Calculations on GaAlAg2Se4 (space group I-4, tetragonal) with GGA-PBE yield a C13 of 43.91 GPa, a C33 of 62.55 GPa and a C44 of 22.66 GPa.
Calculations on Ti2NiMgO6 (space group R3, rhombohedral) (+2% biaxial strain parallel to (0001)) with GGA-PBEsol yield an out-of-plane strain ε⊥ for the (0001) orientation of -1.638 %.